DFT results

[DFT (r2SCAN)] HfPt2Sc [Cmcm]: absorption of a small sphere in water (400 to 700 nm) = 22 μm²/μm³, absorption of a small sphere in water (700 to 1350 nm) = 4.5 μm²/μm³